Computed values

compound; case; method; remark; Zn 2p3/2 BE (vs. E_vac of the adsorbate-free surface, one-point calibration to experiment) [eV]
hydroxylated wurtzite ZnO(0001) with a bridging OH density of 5.6 × 10¹⁴ cm⁻²; "Zn atom (in C2H5OZn; bonded to O, and to 2 O of the surface) of the adsorbed product of the step O-ZnEt* + H2O2 → O-Zn(OEt)* + H2O (earlier: ZnEt2 binds at O-H and loses Et as C2H6), coverage = 0.92/nm2"; r²SCAN ΔSCF on r²SCAN+rVV10 geometries; "its lab check passed, but had no case like this; the slab has an unscreened polarization field; the slab's own field lowers the top's lines by roughly 0.2 eV against the substrate's; its calibration, in a metal, may not carry over; the product may have lower forms"; 1024.49